Calculations on the (112̄0) facet of rhombohedral BiNaF₄ (R3̄m) (thickness t = 8.2 Å) with PBEsol+D3(BJ) yield an E_vac − E_CBM of 2.40 eV.
Calculations on the (010) facet of monoclinic GaIn₂PAs₂ (Cm) (thickness t = 4.2 Å) with WC yield an E_vac − E_CBM of 3.50 eV.